Simulation summary

a free-standing (010) film of 6 cation layers cut from non-polar orthorhombic (Pbcn) ZrO2 (indexed on a 5.0 × 5.6 × 5.2 Å cell, with 2 H2O taken up on each face per 26 Å² cell) was studied in r2SCAN+rVV10 (remark: not checked against measurements; the Pbcn crystal isn't quite a minimum; it may have no barrier to the lower form; sensitive to the arrangement of H; only metastable), where its magnitude of the difference between its faces' vacuum levels equals 0.00 eV.